Simulation summary

According to transition-state theory on r²SCAN+rVV10, dimethylbis(methylcyclopentadienyl)hafnium adsorbed on a full inhibitor layer of aniline (bound by aniline → C6H6N* + ½ H2; 2.0 per nm²), less one molecule per cell, on clean W(110) (1.48 nm² supercell) (remark: not checked against measurements; with estimated vibrations) has an activation energy for molecular desorption from the Arrhenius equation at 250 °C of 1.69 eV, a log10 A (s⁻¹), molecular desorption, 250 °C of 20.1, a log10(k_des/s⁻¹) for molecular desorption at 150 °C of 0.1, a log10(k_des/s⁻¹) for molecular desorption at 250 °C of 3.9 and a log10(k_des/s⁻¹) for molecular desorption at 350 °C of 6.5.

At the r²SCAN-D4//ωB97X-D3(BJ) level, the gas-phase bond fission of TaCl4(OH) yielding TaCl3(OH) + Cl (remark: not checked against measurements) shows a bond strength (BDE, 0 K) of 3.97 eV.

According to TASK on r²SCAN+rVV10 geometries, a shorted capacitor of polar (Pca21) ZrO2 (111) between Pt(111) electrodes (6 cation planes thick, fcc Pt strained to fit the film, abrupt single-domain model, polarization counted from cubic fluorite) (remark: the same calculation in HSE06 missed its lab check) has an EC − EF at the interface that the polarisation points away from of 2.70 eV, an electron barrier height for polarization directed toward the interface of 2.60 eV, a hole barrier height for polarization directed away from the interface of 2.38 eV and a depth of the valence-band maximum below the electrode Fermi level (P toward the interface) of 2.49 eV.

At the HSE06-D3(BJ)//r²SCAN+rVV10 level, a neutral As atom on Ge's site in unpassivated, adsorbate-free Ge(001) surface, 2×1 (1.28 nm² surface cell) (remark: r2SCAN+rVV10 missed its lab check) shows a surface-layer segregation energy, referenced to the ninth layer, negative if favourable of -0.95 eV, a segregation energy from the ninth to the second atomic layer, negative if favourable of -0.57 eV, a segregation energy from the ninth to the third atomic layer (between the dimer rows), negative if favourable of -0.24 eV, a segregation energy from the ninth to the third atomic layer (under a dimer row), negative if favourable of -0.55 eV, a fourth-layer segregation energy between the dimer rows, referenced to the ninth layer, negative if favourable of -0.24 eV and a segregation energy to the 4th atomic layer from the 9th, under a dimer row (negative = energetically favored) of -0.48 eV.

At the HSE06-D3(BJ)//r²SCAN+rVV10 level, the reaction Hf(OiPr)4 → Hf(OiPr)3* + OiPr* (Hf(OiPr)4 = tetraisopropoxohafnium) on a-Ta2O5 (4.7 OH/nm²) (1.27 nm² supercell) (remark: r2SCAN+rVV10 missed its lab check on barriers; crowded by its periodic images; one patch of a glass that a learned potential made; the adsorbed molecule has a nearly broken bond; the saddle may be that of another motion; the slab has a lower form) shows an activation energy from the adsorbed state of 0.84 eV.

According to PBE0-D3(BJ)//ωB97X-D3(BJ), gaseous Mo(C6H6) (name: (benzene)molybdenum) (remark: not checked against measurements) has a vertical ionization potential of 5.81 eV, an adiabatic ionization energy (AIE) of 5.81 eV, an electron affinity (vertical) of 0.46 eV, an AEA of 0.51 eV and a vertical photodetachment energy of the anion of 0.49 eV.

According to harmonic transition-state theory on RPBE//rev-vdW-DF2, the reaction Ru(CH2CHCHCH2)(PhEt)* → Ru(CH2CHCHCH2)* + PhEt* on Ru(0001) precovered with 7.5 H per nm² (1.59 nm² cell, PhEt: ethylbenzene) (remark: the barrier may be far too high, as the path may not begin at the reactant's lowest pose; may be too fast, as any rise to the separated fragments isn't counted) has a log10 k_fwd (s⁻¹) at 200 °C of 6.7, a log10 k_fwd (s⁻¹) at 300 °C of 7.7, a log10 k_fwd (s⁻¹) at 400 °C of 8.5 and a log10 γ (reaction probability per gas-phase collision with the surface, no blocking by the layer, 300 °C) of -8.2.

According to PBEsol ΔSCF on r²SCAN geometries, the complex formed by gallium on the aluminum site and hydrogen in an interstitial position in alpha-aluminum(III) oxide [R-3c, #167] (charge +1, atom: O with 1 H at 1.00 Å, 3 Al at 1.91 to 2.17 Å and 1 Ga at 2.28 Å, 1.0 Å from the defect) (remark: such values missed their lab check) has an O 1s XPS chemical shift relative to the defect-free host of 2.21 eV.

According to r²SCAN, sodium interstitial in hydrogenated SiCN glass, 21 at.% hydrogen (q = +1, mean over supercells) (remark: the glass is a bond-switching model) has a Q_Bader(Na) at the saddle point of the migration path of 0.85 e, a total spin moment at the transition state (TS) of the hop of 0 Bohr magnetons, a shortest interatomic distance to Na at the migration transition state of 1.89 Å and an E_strain(TS) of the amorphous host, migration of 0.37 eV.

At the B2GP-PLYP-D3(BJ)//ωB97X-D3(BJ) level, the gas-phase ion-pair process e⁻ + Hf(SH)2 → Hf(SH)⁺ + SH⁻ + e⁻ (remark: not checked against measurements) shows a thermodynamic energy threshold E_thr at 0 K of 8.64 eV.

According to r²SCAN+rVV10, an Ir adatom on Cu(111) has a nearest Cu neighbor distance in the transition-state geometry of the most favorable hop of 2.36 Å, a height above the topmost atom of the clean surface at the saddle point of the lowest-barrier hop of 1.80 Å, a net atomic charge from Bader analysis at the saddle of the easiest hop of -0.37 e and an abs(μ_spin) on the adatom (Hirshfeld, easiest-hop saddle) of 1.27 Bohr magnetons.

At the HSE06 level, a carbon–silicon divacancy in 4H-carborundum (4H polytype, charge +1, spin 3/2, on the hexagonal site of C and the hexagonal site of Si, about C3v symmetry, nucleus: Si with 4 C at 1.88 to 1.89 Å, 4.61 Å from the atom with the most spin, mean of 3 alike) (remark: a state with opposed spins is lower; not HSE06's ground state; the isotropic part lacks core polarization) shows a smallest-magnitude principal value of the ²⁹Si hyperfine tensor of -1.39 MHz, a ²⁹Si hyperfine parameter A2 (principal values ordered by magnitude) of -1.50 MHz and a ²⁹Si HF tensor principal value Aii (largest in magnitude) of -2.75 MHz.

According to r²SCAN, a stack of monoclinic ZrO2(010) between TiN(001) electrodes with 5.5 more O per nm² (interface (2)) (remark: one small model of the interface) has an electrode/dielectric interfacial bond density, Ti (electrode) to O (oxide) of 14.8 per nm² and a mean interfacial bond length d(Ti-O), electrode to oxide of 1.94 Å.

At the HSE06 level, an interstitial C atom close to the interface between SiO2 and 4H-SiC(11-20) (in a-SiO2, 2.2 Å from interface 1, bonded to 1 O + 1 Si for q = +2 and 1 O + 2 Si for q = -2) (remark: one site in one model; one charge is only metastable; includes a wider rearrangement of the stack; not converged with the cell's size; this method missed its lab check) shows an ε(-1/-2) − E_VBM, 4H-SiC of 4.28 eV, an EC − ε(-1/-2) of 4H-SiC of -1.15 eV, a -1/-2 trap level above the valence band edge of amorphous SiO2 of 6.64 eV and an EC − Et (-1/-2, a-SiO2) of 0.83 eV.

At the HSE06-D3(BJ)//r²SCAN+rVV10 level, the reaction O-H* + HfCl4 → O-HfCl3* + HCl at a full inhibitor layer of butanethiol (bound by BuSH + OH* → C4H9S* + H2O; 3.3 per nm²) on a-HfO2 (6.7 OH/nm²) (1.19 nm² supercell) (remark: not checked against measurements; one patch of a glass that a learned potential made) shows an overall energy change of reaction from isolated reactants to isolated products of -0.85 eV.

At the HSE06 on r²SCAN+rVV10 geometries level, polar orthorhombic ZrO2 (space group 29) with cation-site Ca at 3.12% and compensating O vacancies on 1.56% of the O sublattice (biaxially strained (-1%) (001) film, single Zr31CaO63 SQS, coherent polarization reversal through the tetragonal structure) shows a theoretical energy band gap (at the transition state) of 5.37 eV.